formula & system & functional & remark & result \\
\hline
gas-phase dissociative ionization e⁻ + AsH2Et → AsH2⁺ + C2H5 + 2 e⁻ & - & CCSD(T)//ωB97X-D3(BJ) & not checked against measurements & thermochemical threshold energy at 0 K 11.89 eV \\
bare Ir(111) surface & reaction MoCl5 → MoCl4* + Cl*, 1.02 nm² periodic slab model & r2SCAN+rVV10 & - & Bader charge of the reacting Mo atom at the transition state 1.64 e; Bader charge of the reacting Cl atom at the transition state -0.41 e \\
the gas-phase reaction Al(C2H5)2(dmap) → Al(CH3N(CH2)CH2CH(CH3)O)(C2H5) + C2H6 & dmap: 1-dimethylamino-2-propoxide & r2SCAN-D4//PBE0-D3(BJ) & not checked against measurements & reaction enthalpy at 298 K 92.7 kJ/mol \\
the reaction MoH2(EtCp)2(g) + 14 HCOOH(g) → Mo(s) + 28 CO(g) + 24 H2(g) & - & ωB97M(2) with measured sublimation enthalpies & the same calculation in ωB97M-V missed its lab check & reaction enthalpy at 298 K 22.03 eV \\